Computed values

DFT (PBEsol) gives the band of the bend of OH bonded to Hf and Si (mixed with the wag of NH2 bonded to Hf and N; one mode per cell) at the reacting site after the step O-HfCl3* + N2H4 → O-HfCl2(NHNH2)* + HCl (earlier: HfCl4 binds at O-H and loses Cl as HCl) on (101)-oriented alpha-cristobalite SiO2 with 4.9 Q3 Si-OH surface sites per nm² (supercell cross-section 1.6 nm²) (remark: not checked against measurements; another conformer than in r2SCAN+rVV10; the product may have lower forms) an infrared intensity I⊥ (per cell, field perpendicular to the surface plane) of 160 km/mol.